First-principles data

Calculations on O on Be–Cu–Be(0001) under +10% strain with PET-MAD (a learned potential) yield an E<sub>ads</sub>(O) at 1/4 ML of -5.63 eV, a ΔE<sub>ads</sub>(O, 1/4 → 1/2 ML) of -6.60 eV, a differential O adsorption energy from 1/2 to 1 ML of -6.52 eV and an ω<sub>⊥</sub> of adsorbed O at θ = 1/4 ML of 378 1/cm. Calculations on a (10-11) grain boundary in Ru with S for its tight atom with LDA (CP2K, unrelaxed, minimal basis) yield a RA of 0.4608 fΩ m². With CCSD(T) (PySCF, jul-cc-pV(D+d)Z), we obtain for the insertion of Al(OH) into H3C-SiH3 an insertion activation energy ΔE‡ of 196.44 kJ/mol, an energy change of the reaction of -54.77 kJ/mol and a singlet–triplet splitting of the attacking species of 287.70 kJ/mol. Calculations on Be hopping along Si⁰-Si²⁺-O at a Si(001)/SiO2 interface, model A (entry 12: Si-Si 2.33 Å, Si-O-Si 138°) at -3.5% strain with PET-MAD (a learned potential) yield a ΔE of the hop of 0.220 eV and an energy barrier for the hop of 0.962 eV.